Simulation summary

DFT (LDA) predicts that tetragonal Cl2 F1 Rb1 (P4/mmm, tetragonal) (+1% uniaxial deformation along [100]) (remark: without LO-TO splitting) has a highest phonon wavenumber at q = 0 (without LO–TO splitting) of 452 cm-1.